Crystal  System  Method  Remark  E_a from the adsorbed reactant [eV]
reaction Ni(iPr-dad)* → Ni(CH3CH(CH3)NCHCHNC(CH3)CH3)* + H* on Ni/Si-terminated NiSi(111)  iPr-dad: 1,4-diisopropyl-1,4-diazabutadiene  r2SCAN+rVV10//rev-vdW-DF2  the same calculation in rev-vdW-DF2 missed its lab check; the barrier may be far too high, as the path may not begin at the reactant's lowest pose  1.02
reaction Ni(cyclo[C(CHCH3)CHCHCHCH])(EtCp)* → Ni(EtCp)* + cyclo[C(CHCH3)CHCHCHCH]* on Si-terminated NiSi2(111)  -  RPBE//rev-vdW-DF2  -  0.20